[optPBE-vdW] Sr2Fe2MnCoSi4 (C222): net magnetic moment μ = 0.17 μB per atom
[SevenNet-0 (machine-learned potential)] tetragonal GaCu2Rh (P4/mmm, No. 123): elastic tensor component C44 = 39.89 GPa, ν_VRH = 0.407, longitudinal acoustic velocity (polycrystalline average) = 4.586 km s⁻¹, transverse wave speed cT in a polycrystalline solid = 1.812 km s⁻¹, θD^el = 260.0 K